Computed values

formula, case, functional, remark, result
reaction Rh(CH2CHCHCH2)(Cp)* → Rh(cyclo[CCHCHCHCH])(CH2CHCHCH2)* + H* on Rh(111), -, harmonic transition-state theory on rev-vdW-DF2, "this method missed its lab check on barriers; an adsorbate's ring lies on the surface, and has nearly left its metal", "log10 of the forward rate coefficient in s⁻¹ at 200 °C 8.0; log10 of the forward rate coefficient in s⁻¹ at 300 °C 8.8; log10 of the forward rate coefficient in s⁻¹ at 400 °C 9.4; common logarithm of the rate constant of the back reaction in s⁻¹ per site, at 300 °C and unit coverages 0.9"
"HCOOH* → HCOO* + H* step on ruthenium(101̄5) carrying 1.2 preadsorbed 1,3-cyclohexadiene (chd) molecules per nm²", "1.69 nm² cell, chd: 1,3-cyclohexadiene", harmonic transition-state theory on rev-vdW-DF2, this method missed its lab check on clean surfaces' barriers, "log10 of the forward rate coefficient in s⁻¹ at 200 °C 11.9; log10 of the forward rate coefficient in s⁻¹ at 300 °C 12.2; log10 of the forward rate coefficient in s⁻¹ at 400 °C 12.5; common logarithm of the rate constant of the back reaction in s⁻¹ per site, at 300 °C and unit coverages 0.3"
HCOOH* → COOH* + H* on Ir(111) at a MeCp precoverage of 1.9 nm⁻², 1.61 nm² cell, harmonic transition-state theory on optB88-vdW//rev-vdW-DF2, the same calculation in rev-vdW-DF2 missed its lab check on clean surfaces' barriers, "log10 of the forward rate coefficient in s⁻¹ at 200 °C 7.5; log10 of the forward rate coefficient in s⁻¹ at 300 °C 8.2; log10 of the forward rate coefficient in s⁻¹ at 400 °C 8.7; common logarithm of the rate constant of the back reaction in s⁻¹ per site, at 300 °C and unit coverages 1.8"
reaction Mo(PhEt)2* → Mo(PhEt)* + PhEt* on Mo(110) precovered with 9.1 O per nm², "1.75 nm² cell, PhEt: ethylbenzene", harmonic transition-state theory on rev-vdW-DF2, "this method missed its lab check on clean surfaces' barriers; includes a transfer of charge that depends on the cell, and is probably overstated; the path may rise further; only an estimate, as no saddle converged; may be too fast, as any rise to the separated fragments isn't counted", log10 of the forward rate coefficient in s⁻¹ at 200 °C 4.4; log10 of the forward rate coefficient in s⁻¹ at 300 °C 5.8; log10 of the forward rate coefficient in s⁻¹ at 400 °C 6.9